Calculated properties

Compound  Case  Functional  Remark  Result
amorphous ternary oxide containing gallium and zinc in a mole ratio of 2 to 1  Zn atom (bonded to 3 O; to 4 O without the defect; 2.58 Å from the defect) at an O vacancy (charge 0; the missing O was bonded to 2 Ga and 1 Zn; nearest metals Ga at 1.5 Å, Ga at 1.7 Å, Zn at 2.6 Å, Zn at 3.2 Å and Ga at 3.6 Å)  LAK on r2SCAN geometries  such values missed their lab check; a learned potential made the glass  QCC C_Q for Zn-67 56.4 MHz
amorphous ternary oxide containing indium and zinc in a mole ratio of 1 to 1  Zn atom (bonded to 4 O at 1.91 to 2.25 Å), quenched structure 5, no defects  r²SCAN  such values missed their lab check; a learned potential made the glass  QCC C_Q for Zn-67 36.7 MHz; EFG asymmetry parameter η 0.49
a-InGaZnO (In:Ga:Zn = 1:3:6)  Zn atom (bonded to 4 O; 2.95 Å from the defect) at an O vacancy with one H 2.9 Å away (charge -1; as H on metal; the missing O was bonded to 1 Ga and 3 Zn; the metals nearest to the vacant site are Zn at 1.7 Å, Ga at 1.7 Å, Zn at 1.7 Å, Zn at 2.6 Å and Zn at 2.9 Å)  LAK on r2SCAN geometries  such values missed their lab check; a learned potential made the glass; metals trap two of the electrons, and in HSE06 such forms are almost never as stable as charge +1  QCC C_Q for Zn-67 -15.3 MHz
amorphous ternary oxide containing indium and zinc in a mole ratio of 1 to 5  Zn atom (bonded to 4 O; 3.18 Å from the defect) at interstitial H (charge -1; as H on metal; nearest metals Zn at 1.7 Å, In at 1.9 Å, Zn at 2.7 Å, Zn at 2.8 Å and Zn at 3.0 Å)  HSE06 on r2SCAN geometries  such values missed their lab check; a learned potential made the glass; usually not the lowest form at this charge; includes a lasting rearrangement of the glass  QCC C_Q for Zn-67 31.2 MHz
amorphous ternary oxide containing indium and zinc in a mole ratio of 1 to 2  Zn atom (bonded to 4 O; 2.46 Å from the defect) at an O vacancy holding one H (charge +1; as H on metal; the missing O was bonded to 4 Zn; nearest metals Zn at 1.9 Å, Zn at 1.9 Å, Zn at 2.0 Å, Zn at 2.5 Å and Zn at 3.5 Å)  LAK on r2SCAN geometries  such values missed their lab check; a learned potential made the glass  QCC C_Q for Zn-67 -18.4 MHz
amorphous ternary oxide containing gallium and zinc in a mole ratio of 1 to 2  Zn atom (bonded to 4 O; 3.38 Å from the defect) at interstitial H (charge -1; as H on metal; nearest metals Ga at 1.6 Å, Zn at 2.9 Å, Zn at 3.1 Å, Ga at 3.2 Å and Zn at 3.4 Å)  r²SCAN  such values missed their lab check; a learned potential made the glass; usually not the lowest form at this charge  QCC C_Q for Zn-67 12.4 MHz; EFG asymmetry parameter η 0.33
amorphous ternary oxide containing indium and zinc in a mole ratio of 2 to 1  Zn atom (bonded to 4 O; 2.32 Å from the defect) at interstitial H (charge -1; as H on metal; nearest metals Zn at 2.0 Å, In at 2.0 Å, Zn at 2.0 Å, Zn at 2.3 Å and Zn at 3.1 Å)  HSE06 on r2SCAN geometries  such values missed their lab check; a learned potential made the glass; it may ionize in a larger cell; usually not the lowest form at this charge  QCC C_Q for Zn-67 34.3 MHz
amorphous In-Ga-Zn oxide (In:Ga:Zn = 2:1:3)  Zn atom (bonded to 4 O; 2.57 Å from the defect) at an O vacancy (charge +2; the missing O was bonded to 2 In and 1 Zn; nearest metals Zn at 2.4 Å, Zn at 2.6 Å, In at 2.7 Å, In at 3.0 Å and In at 3.1 Å)  HSE06 on r2SCAN geometries  such values missed their lab check; a learned potential made the glass  QCC C_Q for Zn-67 17.7 MHz
a-InGaZnO (In:Ga:Zn = 5:1:6)  Zn atom (bonded to 5 O at 1.97 to 2.20 Å), quenched structure 5, no defects  r²SCAN  such values missed their lab check; a learned potential made the glass  QCC C_Q for Zn-67 7.1 MHz; EFG asymmetry parameter η 0.79
amorphous ternary oxide containing indium and zinc in a mole ratio of 5 to 1  Zn atom (bonded to 3 O; to 4 O without the defect; 1.59 Å from the defect) (the lower in coupling of 2 such) at an O vacancy (charge 0; the missing O was bonded to 1 In and 2 Zn; nearest metals Zn at 1.6 Å, Zn at 1.6 Å, In at 1.8 Å, In at 3.1 Å and In at 3.6 Å)  HSE06 on r2SCAN geometries  such values missed their lab check; a learned potential made the glass  QCC C_Q for Zn-67 -15.9 MHz
a-InGaZnO (In:Ga:Zn = 1:1:4)  Zn atom (bonded to 4 O; 3.82 Å from the defect) at an O vacancy with one H 3.8 Å away (charge -1; as H on metal; the missing O was bonded to 1 In, 1 Ga and 2 Zn; the metals nearest to the vacant site are Zn at 1.6 Å, In at 1.6 Å, Zn at 2.1 Å, Zn at 2.4 Å and Ga at 2.9 Å)  LAK on r2SCAN geometries  such values missed their lab check; a learned potential made the glass; it may ionize in a larger cell; metals trap two of the electrons, and in HSE06 such forms are almost never as stable as charge +1  QCC C_Q for Zn-67 -15.3 MHz
a-InGaZnO (In:Ga:Zn = 4:2:3)  Zn atom (with a share of the trapped electrons; neighbours O at 1.94 and 2.05 Å; H at 1.69 Å; nearest metal Ga at 2.46 Å; 1.45 Å from the defect) at an O vacancy with one H 2.2 Å away (charge -1; as H on metal; the missing O was bonded to 1 In, 1 Ga and 2 Zn; the metals nearest to the vacant site are Zn at 1.4 Å, Ga at 1.5 Å, Zn at 2.0 Å, In at 2.4 Å and Zn at 3.4 Å)  LAK on r2SCAN geometries  such values missed their lab check; a learned potential made the glass; it may ionize in a larger cell; metals trap two of the electrons, and in HSE06 such forms are almost never as stable as charge +1  QCC C_Q for Zn-67 11.3 MHz; EFG asymmetry parameter η 0.60
a-InGaZnO (In:Ga:Zn = 2:1:1)  Zn atom (bonded to 3 O and 1 H; to 4 O without the defect; 1.88 Å from the defect) at an O vacancy holding one H (charge -1; as H on metal; the missing O was bonded to 1 In, 2 Ga and 1 Zn; nearest metals Ga at 1.6 Å, Ga at 1.6 Å, Zn at 2.1 Å, In at 2.1 Å and In at 3.7 Å)  r²SCAN  such values missed their lab check; a learned potential made the glass; it may ionize in a larger cell; metals trap two of the electrons, and in HSE06 such forms are almost never as stable as charge +1  QCC C_Q for Zn-67 33.5 MHz; EFG asymmetry parameter η 0.28
amorphous ternary oxide containing gallium and zinc in a mole ratio of 1 to 5  Zn atom (bonded to 4 O; 3.65 Å from the defect) at an O vacancy (charge +2; the missing O was bonded to 1 Ga and 3 Zn; nearest metals Zn at 2.2 Å, Zn at 2.4 Å, Zn at 2.8 Å, Ga at 2.9 Å and Ga at 3.1 Å)  LAK on r2SCAN geometries  such values missed their lab check; a learned potential made the glass; includes a lasting rearrangement of the glass  QCC C_Q for Zn-67 10.5 MHz
amorphous In-Zn oxide (In:Zn = 1:3)  Zn atom (bonded to 4 O; 3.89 Å from the defect) at interstitial H (charge -1; as H on metal; nearest metals Zn at 1.6 Å, Zn at 1.7 Å, In at 3.0 Å, Zn at 3.0 Å and In at 3.1 Å)  HSE06 on r2SCAN geometries  such values missed their lab check; a learned potential made the glass; the structure isn't a minimum in HSE06; usually not the lowest form at this charge  QCC C_Q for Zn-67 -18.2 MHz
amorphous Ga-Zn oxide (Ga:Zn = 1:1)  Zn atom (bonded to 5 O at 1.92 to 2.32 Å), defect-free, quenched sample 4  HSE06 on r2SCAN geometries  such values missed their lab check; a learned potential made the glass; the sign means little, as η is near 1  QCC C_Q for Zn-67 -19.7 MHz